crystal, case, method, remark, result
ferroelectric orthorhombic HfO₂, "silicon–carbon complex (Si_Hf–C_O), charge -2, at a 4-fold site of O, C1 symmetry, local vibrational mode: the highest of 2, mainly a stretch of Si-C", RPBE at r2SCAN's lattice, "its lab check passed, but had no case like this", harmonic wavenumber 861 cm-1
α-cristobalite SiO₂(101) with a surface NH₂ density of 4.9 nm⁻², "band of the antisymmetric N-H stretch of NH2 bonded to Si (2 modes per cell) at the reacting site after the step N-H* + HfCl4 → N-HfCl3* + HCl, 1.6 nm² surface cell", r2SCAN+rVV10, such values missed their lab check in r2SCAN+rVV10; one of several forms of this termination; the product may have lower forms, harmonic wavenumber (intensity-weighted mean) 3561 cm-1; anharmonic wavenumber (Morse estimate) 3404 cm-1; harmonic wavenumber with D in place of H 2622 cm-1